DFT results

We ran DD-PBE0 on HgGaCl4 (space group P-1) (+1.2% uniaxial strain along [100]) and found that its calculated band gap is 5.08 eV.
When ScIrRu2 (space group P4/mmm) is calculated with DFT-PBEsol, the calculated band gap is 0.00 eV.
When InGaS2 (space group P3m1) (on the lattice of InGaSe2) is calculated with HSE06+D3, the calculated band gap is 1.47 eV.
When Pt2Mg4YSr (space group No. 38) (+2% uniaxial strain along [100], other dimensions held) is calculated with DFT-r2SCAN, the calculated band gap is 0.00 eV.
We ran DFT-r2SCAN on Al5Zn2Ti (space group No. 12) (-2% biaxial strain in the (010) plane) and found that its calculated band gap is 0.00 eV.
We ran DFT-r2SCAN on Zr6C2O (space group No. 136) and found that its calculated band gap is 0.00 eV.
We ran HSE06@PBE on Al5GaAs6 (space group No. 25) (+2.4% biaxial strain in the (001) plane, other dimensions held) and found that its calculated band gap is 1.96 eV.
We ran vdW-DF3-opt1 on Rh2Ga2Sn (space group P-3m1) and found that its calculated band gap is 0.00 eV.